First-principles data

Formula  Space group  Method  Remark  Result
Sr2Cu(BO3)2  P2_1/c, monoclinic  r2SCAN meta-GGA  with most of the surface rearranged  flatness of the equilibrium shape 1.16; share of the equilibrium shape on its main form of face 27 %; mean surface energy of the equilibrium shape 0.86 J/m²; formation energy of a 5 nm particle -2.536 eV per atom
YPdGa2  Cmcm, orthorhombic  r²SCAN+rVV10  -  calculated band gap 0.00 eV